Simulation summary

According to r2SCAN+D3(BJ), S₂Se₂Te₂Zr₃ (P1, no. 1) (P1 atomic arrangement with 67% mixed pairs) has a lattice constant a of 6.599 Å, a lattice constant b of 6.605 Å, a lattice constant c of 7.342 Å, a density of 5.128 g/cm³ and a mean distance to the nearest neighbour of 2.660 Å.
At the PET-MAD-S 1.6 (machine-learned potential) level, K2GaBSe4 (Ama2) shows a volume of 28.0 Å³/atom.
At the revTPSS level, C₄Ti₂VZr (C2/m, no. 12) ((001) in-plane biaxial strain of -3.6%, no out-of-plane cell relaxation) (remark: doubtful: the average over energy may be far from the value at the Fermi level itself, and can even change the other way) shows a density of states within about 0.2 eV of the Fermi level of 0.271 states/eV per atom.
At the rSCAN level, CsNbO₃ (P4mm, no. 99) (remark: doubtful: it includes the strain energy of another functional's geometry) shows an energy of formation of -2.70 eV/atom.
According to rVV10, Mn₂NbTe₆ (C2/m, no. 12) ((010) biaxial strain, ε = -1.6%) has a lattice constant a of 14.81 Å, a lattice constant b of 3.795 Å, a lattice constant c of 8.817 Å, a density of 6.891 g/cm³, a mean distance to the nearest neighbour of 2.664 Å and a shortest distance from Mn to its first shell of neighbours of 2.616 Å.
According to r²SCAN, Al₃O (P6₃22, no. 182) has a theoretical band gap of 0.00 eV.
In experiments on CuLaS2 (monoclinic, P21/c), the density is 5.3 g/cm³ (single crystal, X-ray density). According to HSE06, CuLaS₂ (P6₃/mmc, no. 194) has a density of 3.734 g/cm³, a mean distance to the nearest neighbour of 2.326 Å, a lattice constant a of 4.412 Å, a lattice constant c of 14.06 Å and a mean distance from the S site to its first shell of neighbours of 2.136 Å.
At the MACE-MPA-0 (machine-learned potential) level, Co₂ErZr (P4/mmm, no. 123) shows an energy of formation of -0.27 eV/atom.
According to r2SCAN+D3(BJ)-ATM, C₄H₈N₂O₂Se (P1̄, no. 2) ((010) biaxial strain, ε = +0.5%) has a hole mass (harmonic mean over directions) of 3.873 m_e.
As measured, unstrained O7Si2Y2 (phase not stated) has a refractive index of 1.731 (at 589 nm, least principal value). At the HSE06+BSE level, O₇Si₂Y₂ (C2/m, no. 12) (same cell size and shape as La₂Si₂O₇) shows a binding energy of the lowest direct exciton of 0.923 eV and a refractive index at 589 nm with excitons of 1.806.
At the LAK level, Cu2AuSn (P4/mmm) shows a theoretical band gap of 0.00 eV.
According to r²SCAN, O₄WY (Cmmm, no. 65) ((010) biaxial strain, ε = -1.5%) (remark: doubtful) has an energy relative to the unstrained cell of 10.27 meV/atom.